Task: estimate the transition-state theory on rev-vdW-DF2//r2SCAN+rVV10 result for the reaction Ru(EtCp)* + H2 → RuH* + EtCpH on methylated amorphous SiO2 (a model of SiOCH), with 2.8 Si-CH3 and 1.4 OH per nm², carrying the product of O-H* + Ru(EtCp)2 → O-Ru(EtCp)* + EtCpH (1.45 nm² cell, gas at 10 Pa) (remark: not checked against measurements; a lower path may exist; a spin crossing wasn't calculated; one patch of a glass that a learned potential made; the precursor's own reaction is doubtful; the slab may have a lower form).
Answer: Arrhenius parameter E_a for the rate constant from the adsorbed state at 250 °C 1.73 eV, lg(k/s⁻¹) for the reaction starting from the adsorbed state, 250 °C -3.4 and log10 of the forward rate per site in s⁻¹ at 250 °C, ignoring the reverse reaction -10.7

Task: estimate the transition-state theory on optB88-vdW//r2SCAN+rVV10 result for tetrakis(ethylmethylamido)hafnium adsorbed on a full inhibitor layer of butanal (bound by butanal → C4H7O* + ½ H2; 4.0 per nm²), less one molecule per cell, on clean W(110) (1.48 nm² supercell) (remark: not checked against measurements; with estimated vibrations).
Answer: molecular desorption activation energy from the local Arrhenius slope at 250 °C 1.24 eV, lg(k_des/s⁻¹), molecular desorption, T = 150 °C 5.7, lg(k_des/s⁻¹), molecular desorption, T = 250 °C 8.5 and lg(k_des/s⁻¹), molecular desorption, T = 350 °C 10.4

Task: estimate the HSE06 + Boltzmann transport with a constant mean free path result for SrPdIn (Pnma, No. 62) (structure optimized with r2SCAN, axes chosen so that c > a > b) (remark: the same calculation in r2SCAN missed its lab check; so anisotropic that a polycrystal's value can lie far from the mean).
Answer: normal Hall coefficient at 295 K (low field along a, negative for n-type conduction) 3.05 ×10⁻¹⁰ m³/C, low-field ordinary Hall constant at 295 K for a field applied along the b direction (positive if hole-like) -4.31 ×10⁻¹⁰ m³/C, low-field ordinary Hall coeff. (295 K, B ∥ c, n-type negative) 3.09 ×10⁻¹⁰ m³/C and direction-averaged ordinary low-field Hall coefficient R_H at 295 K (negative for electrons) 0.607 ×10⁻¹⁰ m³/C

Task: estimate the rev-vdW-DF2 result for AlMe2Cl adsorbed on bare WC(0001), ending in W (intact molecule, surface coverage 1.14 nm^-2) (remark: the same calculation in r2SCAN+rVV10 missed its lab check; counts from the monomer, though the vapour can be largely dimers; at best metastable, as a reacted form is lower in r2SCAN+rVV10).
Answer: E_ad (negative values indicate attraction to the surface) -2.14 eV

Task: estimate the r²SCAN result for the hydrogen interstitial neighboring a boron-for-silicon substitution (H_i–B_Si) in 4H-SiC (most stable geometry for each charge state) (remark: not checked against measurements).
Answer: lowest eigenvalue of the elastic dipole tensor in charge state -1, with the Fermi level at the VBM (positive for lattice expansion) -8.8 eV, intermediate principal value of the force dipole tensor (elastic dipole, positive for dilation of the crystal) in the -1 charge state, E_F at the valence band top -8.8 eV and maximum principal elastic dipole, charge -1, E_F − E_VBM = 0 (positive for expansion) 15.4 eV

Task: estimate the r²SCAN result for an O atom (bonded to 2 In, 1 Ga and 1 Zn; 3.28 Å from the defect) at an O vacancy holding two H (charge +2; as one H on metal and a hydroxyl; the missing O was bonded to 2 Ga and 1 Zn; nearest metals Ga at 2.0 Å, Zn at 2.1 Å, Ga at 2.5 Å, Ga at 3.1 Å and In at 3.4 Å) in amorphous InGaZnO4 (remark: such values missed their lab check; a learned potential made the glass).
Answer: ¹⁷O quadrupolar coupling constant C_Q -2.57 MHz and EFG tensor asymmetry 0.55

Q: What does r2SCAN+rVV10 give for the reaction Si-CH3 + HF → Si-F + CH4 of one molecule with one Si-CH3 bond in porous organosilicate glass (SiCOH) with two methyl groups to three Si (modelled as Si27C18O45H54) (at one 1.83 Å bond picked as typical, with the attacked Si bonded to 3 O and 1 C, and the leaving C to 3 H and 1 Si at angles of 110°, 110° and 112° to the bond, at the transition state) (remark: the glass is a bond-switching model)?
A: The net Bader charge of the silicon atom under attack is 3.21 e, the AIM charge on the departing carbon atom is -0.71 e, the Bader charge on the F atom of the molecule is -0.79 e and the Bader charge on the transferred H atom is 0.48 e.

Q: What does r²SCAN give for polar orthorhombic (Pca21) HfO2 with Ta on 3.12% of the cation sites and N on 1.56% of the anion sites (stress-free, one quasi-random Hf31TaO63N cell) (remark: not checked against measurements)?
A: The ε_∞ (mean) is 4.79.

Task: estimate the one-shot HSE06 on r2SCAN+rVV10 orbitals and geometries result for an m-Hf0.5Zr0.5O2 (111) slab in vacuum (P21/c, 5 cation layers) (alternating planes of hafnium and zirconium, uptake of 1 H2O per 49 Å² cell on each face) (remark: not checked against measurements).
Answer: E_form from bulk monoclinic P21/c and free molecular H2O at 0 K 246.4 meV per cation

Task: estimate the r²SCAN result for an In atom (neighbours O at 2.08, 2.08, 2.10, 2.10 and 2.19 Å; nearest metal Ga at 2.93 Å; 4.74 Å from the defect) at an O vacancy (charge +1; the missing O was bonded to 1 In and 2 Ga; nearest metals Ga at 1.7 Å, In at 1.9 Å, Ga at 2.6 Å, Ga at 3.3 Å and In at 3.4 Å) in amorphous indium gallium oxide with an atomic In:Ga ratio of 1:1 (remark: not checked against measurements; a learned potential made the glass; this method's Ga and In couplings were 30 to 70% too small in two measured radicals; the isotropic part lacks core polarization; this form is never the stable one in HSE06).
Answer: isotropic ¹¹⁵In HFCC 46.0 MHz, smallest-magnitude principal value of the ¹¹⁵In hyperfine tensor 43.2 MHz, ¹¹⁵In A-tensor principal value (middle by absolute value) 43.5 MHz and largest-magnitude eigenvalue of the In-115 hyperfine matrix 51.2 MHz

Q: What does scalar-relativistic Hartree-Fock give for a neutral Mg atom interacting with a second neutral Mg atom in vacuum (lowest-energy state found, zero impact parameter, as a function of c.m. collision energy) (remark: not checked against measurements)?
A: The r_min at 1 eV is 2.544 angstrom, the r_min at 3 eV is 2.084 angstrom, the r_min at 10 eV is 1.511 angstrom, the r_min at 30 eV is 1.087 angstrom, the r_min at 100 eV is 0.798 angstrom and the r_min at 300 eV is 0.575 angstrom.

Task: estimate the r2SCAN + Landauer transport result for the Σ59 (553)[1-10] symmetric tilt grain boundary in bcc Mo (remark: this method missed its lab check; may not be converged).
Answer: area-normalized resistance 0.950 fΩ m², mean electron reflection probability 53.3 % and ballistic Landauer conductance per unit area 0.5613 ×10¹⁵ S/m²

Q: What does transition-state theory on r2SCAN+rVV10 give for the reaction Ru(tmm)(CO)3 → Ru(tmm)(CO)2* + CO (Ru(tmm)(CO)3 = tricarbonyl(trimethylenemethane)ruthenium) at a full inhibitor layer of butylphosphonic acid (bound by BuPO3H2 + H* → PC4H10O3* + H2; 5.1 per nm²), less one molecule per cell, on H-passivated Si(100)-2×1 with each dimer atom bonded to one H (cell footprint 1.18 nm², gas pressure set to 10 Pa) (remark: not checked against measurements; from a constrained structure, not a true saddle; with estimated vibrations)?
A: The log10 of the first-order pre-exponential factor for reaction of the adsorbed species in s⁻¹ at 250 °C is 14.4 and the lg(k/s⁻¹) for the reaction starting from the adsorbed state, 250 °C is -44.7.

Q: What does r2SCAN + Boltzmann transport with a constant mean free path give for ZrAuGa (P-6m2, No. 187) (cell and coordinates from the r²SCAN meta-GGA) (remark: this method missed its lab check; the mean Hall coefficient's sign depends on the scattering that is assumed; the bands' parts of the mean Hall coefficient nearly cancel, so unequal scattering could change even its sign)?
A: The normal Hall coefficient at 295 K (low field along a, negative for n-type conduction) is -18.9 ×10⁻¹⁰ m³/C, the low-field ordinary Hall coeff. (295 K, B ∥ c, n-type negative) is 22.6 ×10⁻¹⁰ m³/C and the direction-averaged ordinary low-field Hall coefficient R_H at 295 K (negative for electrons) is -5.06 ×10⁻¹⁰ m³/C.

Q: What does ωB97M-V//ωB97X-D3(BJ) give for the gas-phase dissociative electron attachment e⁻ + Hf(CH2tBu)Cl3 → HfCl3⁻ + CH2tBu (remark: not checked against measurements)?
A: The 0 K thermochemical threshold energy is 1.98 eV.

Task: estimate the r²SCAN result for the carbon interstitial (C_i) in β-Si3N4 (M_tot = 2 μ_B at q = 0, M_tot = 1 μ_B at q = -1) (remark: such values missed their lab check).
Answer: FWHM at 0 K of the luminescence from electron capture by a centre of charge 0 0.47 eV

Task: estimate the GGA-PBEsol result for anatase TiO2 with 1 Ti replaced by Sn in a supercell of 8 formula units ((101) film at -2% biaxial strain, space group Cm, the ideal anatase cell's axes, single domain at 0 K and fixed strain) (remark: the same calculation in r2SCAN+rVV10 missed its lab check; r2SCAN+rVV10 missed a lab check of how strain shifts anatase's soft mode).
Answer: polarisation response to a 1 MV/cm field normal to the film, in the more polarisable sense 5.84 μC/cm² and stored energy density U (E = 1 MV/cm, out of plane, softer polarity) 2.89 J/cm³

Task: estimate the PBEsol ΔSCF on r2SCAN+rVV10 geometries result for a C atom (bonded to 2 H, C and S) of intact adsorbed EtSH on bare α-Al2O3(0001) (coverage 0.73 per nm²) (remark: its lab check passed, but had no case like this).
Answer: binding energy E_b of the carbon 1s level with respect to the vacuum level of the surface without adsorbates (calibrated to one measured line) 291.29 eV

Q: What does CCSD(T)//ωB97X-D3(BJ) give for the gas-phase dissociative ionization e⁻ + 1-C4H8 → CH3CH2CHCH + H⁺ + 2 e⁻ (parent molecule: 1-butene)?
A: The 0 K thermochemical threshold energy is 18.31 eV.

Task: estimate the r2SCAN+rVV10 result for a loss peak (mostly the O-H stretch of OH bonded to Ge) in the infrared difference spectrum (after less before, reacting groups only, field normal to the surface, 20 cm-1 line width) of the step O-H* + HfCl4 → O-HfCl3* + HCl on Ge(100)-(2×1), with one OH and one H on each dimer, and every OH on the same side of the row (1.3 nm² cell) (remark: the product may have lower forms).
Answer: harmonic frequency ω 3755 cm⁻¹

Q: What does ωB97M-V//r2SCAN+rVV10 give for WOCl4 adsorbed on hydroxylated monoclinic ZrO2(-111), with 4.5 bridging OH per nm² (coverage 0.75 per nm², intact) (remark: not checked against measurements; a bond of the surface opens)?
A: The E_ad (negative values indicate attraction to the surface) is -2.83 eV.

Q: What does harmonic transition-state theory on rev-vdW-DF2 give for the bond scission of adsorbed CF2 that gives CF* and F* on cobalt (0001) (remark: this method missed its lab check on barriers)?
A: The lg(k_fwd/s⁻¹) at 200 °C is 10.8, the lg(k_fwd/s⁻¹) at 300 °C is 11.1, the lg(k_fwd/s⁻¹) at 400 °C is 11.4 and the log10 of the reverse rate constant in s⁻¹ at 300 °C, per site at unit coverages is 0.1.

Q: What does binary-encounter-Bethe (BEB) theory on Hartree-Fock orbitals with an ωB97M-V threshold give for gaseous PtO2 (name: platinum dioxide) (remark: not checked against measurements; its ionization threshold is unsure; Hartree-Fock's electronic state may differ from DFT's)?
A: The σ_ion (total, electron impact, 100 eV) is 6.86 Å², the σ_ion (total, electron impact, 200 eV) is 5.97 Å², the σ_ion (total, electron impact, 500 eV) is 3.80 Å² and the σ_ion (total, electron impact, 1000 eV) is 2.38 Å².

Task: estimate the LC-ωPBE-D3(BJ)/SMD//B3LYP-D4 result for the aqueous reaction of water with the SiGe model cluster GeH(SiH3)(OH)-SiH3 that breaks the Ge–Si bond (in neat water with 3 additional explicit waters, direct route without adduct formation) (remark: this method missed its lab check; the change with temperature is unreliable; ωB97M-V's barriers for Ge and SiGe are far above those from measured etch rates).
Answer: log10 of the pseudo-first-order Eyring rate constant per bond in s⁻¹ at 80 °C in pure water -14.6 and log10 of the pseudo-first-order Eyring rate constant per bond in s⁻¹ at 160 °C in pure water -11.0

Task: estimate the r2SCAN on r2SCAN+rVV10 geometries result for an S atom (in FS; bonded to F, and to Si and Co of the surface) of reacted SF4 (split into FS (on Co and Si) and 3 × F (on Si)) on CoSi2(111) without adsorbates, its outer trilayer consisting of one Co plane between two Si planes (at a coverage of 0.91/nm²) (remark: other products may be lower).
Answer: ground-state q_Bader(S) 0.04 e, final-state Bader charge of S, including the core-hole charge -0.06 e and Bader electrons gained by the adsorbate upon core-hole creation (overestimates the charge transfer) 0.95

Q: What does r2SCAN-D4//ωB97X-D3(BJ) give for the gas-phase dissociation Ir(Me-amd)(C2H4)2 → Ir(Me-amd)(C2H4) + C2H4 (Me-amd: N,N'-dimethylacetamidinato) (remark: not checked against measurements)?
A: The bond strength (BDE, 0 K) is 2.26 eV.

Task: estimate the r2SCAN+rVV10 + harmonic transition-state theory on rescaled r2SCAN geometries and vibrations result for H migration by the interstitial mechanism in Ta2C (P-3m1) (no tunneling, in the slowest direction, along [001]) (remark: not checked against measurements).
Answer: log10 of the diffusion coefficient in m²/s at 100 °C -44.5, log10 of the diffusion coefficient in m²/s at 400 °C -27.0, log10 of the diffusion coefficient in m²/s at 800 °C -18.9, Arrhenius activation energy E_a of diffusion at 400 °C 2.91 eV and log10 D_0 (D_0 in m²/s, T = 400 °C) -5.2

Q: What does ωB97M-V/SMD//B3LYP-D4 give for the aqueous cleavage of the Ge-Si bond of GeH(OH)2-SiH3 (a cluster model of SiGe) by HF (3 further explicit waters, etchant at 1 mol/L, associative path) (remark: this method missed its lab check)?
A: The G(reactant complex) − G(separated reactants) at 25 °C is 17.4 kJ/mol, the G_rel of the 1st intermediate (adduct, T = 25 °C, referenced to separated reactants) is 57.4 kJ/mol, the Gibbs energy of the Ge–Si cleavage transition state (TS2) at 25 °C measured from the reactants at infinite separation is 157.0 kJ/mol, the ΔG(IM2) relative to isolated reactants (bond cleaved, new group on central atom, T = 25 °C) is 151.2 kJ/mol and the product-complex free energy at 25 °C, referenced to the free reactants is -18.9 kJ/mol.

Task: estimate the r2SCAN on r2SCAN+rVV10 geometries result for an N atom (bonded to 2 C) of gaseous pyridine (isolated molecule).
Answer: ground-state q_Bader(N) -1.27 e and final-state Bader charge of N, including the core-hole charge -1.14 e

Task: estimate the DD-PBE0 result for fluorine substituting for oxygen in amorphous indium gallium zinc oxide (In:Ga:Zn = 2:3:1) (on a threefold-coordinated O site with Ga (1.84, 1.87 Å) and In (2.07 Å) neighbors in the pristine host) (remark: a learned potential made the glass; not checked against measurements; one site in one model; includes a lasting rearrangement of the glass).
Answer: charge-state transition level (+/−) under the CBM -0.23 eV

Q: What does r2SCAN with HSE06 band edges give for a tungsten-for-gallium substitution (W_Ga) in beta-Ga2O3 (C2/m, No. 12) (4i Wyckoff site, 6 O neighbours, mean distance 2.00 Å, chemical potentials set to the elemental phases) (remark: not checked against measurements)?
A: The formation energy with the Fermi level at midgap is -0.27 eV and the ground-state defect charge for E_F − E_V = E_g/2 is 2 e.

Task: estimate the RPBE//rev-vdW-DF2 result for the bond scission of adsorbed CH3CO that gives CH2CO* and H* on nickel (111) (remark: not checked against measurements).
Answer: surface reaction energy ΔE, each adsorbate in its own cell 0.43 eV